Simulation summary

With AM05, we obtain for V_Ba⁰ in PdBa2Se (R-3m, #166) (28-atom cell, from the pure elements) (remark: doubtful: it includes the strain energy of another functional's geometry) a formation enthalpy of 4.72 eV.

With GAM, we obtain for H_i⁰ in Pt4CaGe2 (P4_2/mnm, #136) (28-atom cell, from the pure elements) (remark: doubtful: it includes the strain energy of another functional's geometry) a formation enthalpy of 0.75 eV.

With PBEsol, we obtain for V_Al⁰ in AlRhIrMg (F-43m, #216) (32-atom cell, from the pure elements) a formation enthalpy of 5.48 eV.

With r²SCAN, we obtain for Vac_Te⁰ (next to 1 Sn and 3 V) in SnCrV3Te8 (R3m, #160) (26-atom cell, from the pure elements) a formation enthalpy of 1.60 eV.

With HSE06, we obtain for Hf_Pd⁰ in PdHfSi (Pnma, #62) (24-atom cell, from the pure elements) (remark: doubtful: it includes the strain energy of another functional's geometry) a formation enthalpy of 2.26 eV.

With HSE06, we obtain for V_Se⁰ (site 1 of 2) in a sheet of Mo2SSe2Te (36-atom cell, from the pure elements) (remark: doubtful: it includes the strain energy of another functional's geometry) a formation enthalpy of 3.12 eV.

Calculations on a neutral Ta vacancy in NaBaTa2O6 (Cmmm) (30-atom cell, from the pure elements) with MACE-MPA-0 (machine-learned potential) yield a formation enthalpy of 7.27 eV.

With r²SCAN, we obtain for V_Pd⁰ (next to 2 Au, 8 Pd and 2 Sn) in Sn2AuPd8 (Immm, #71) (33-atom cell, from the pure elements) a formation enthalpy of 1.04 eV.

Calculations on La_i⁰ in In2Pd3La (P6_3/mmc, #194) (36-atom cell, from the pure elements) with rev-vdW-DF2 (remark: doubtful: it includes the strain energy of another functional's geometry) yield a formation enthalpy of 1.88 eV.

With r2SCAN+rVV10, we obtain for V_Sc⁰ (18-fold site) in Ni12Sc2P7 (P-6, #174) (42-atom cell, from the pure elements) a formation enthalpy of 3.86 eV.

Calculations on Se_Ag⁰ in AgY4SeS2 (P2/m, #10) (32-atom cell, from the pure elements) with LDA (remark: doubtful: it includes the strain energy of another functional's geometry) yield a formation enthalpy of -3.57 eV.

With PET-OMat-S+D3(BJ) (machine-learned potential), we obtain for V_Sb⁰ (site 3 of 3) in Al3InPSb3 (Pmm2, #25) (32-atom cell, from the pure elements) a formation enthalpy of 3.26 eV.